Formula, Case, Theory, Remark, Quadrupole coupling C_Q of ¹⁷O [MHz]
amorphous In-Ga-Zn oxide (In:Ga:Zn = 3:1:1), "O atom (bonded to 3 In and 1 Ga; 3.99 Å from the defect) at interstitial H (charge -1; as H on metal; nearest metals In at 1.7 Å, Ga at 2.4 Å, Ga at 2.9 Å, In at 2.9 Å and In at 3.2 Å)", HSE06 on r2SCAN geometries, such values missed their lab check; a learned potential made the glass; usually not the lowest form at this charge, 2.64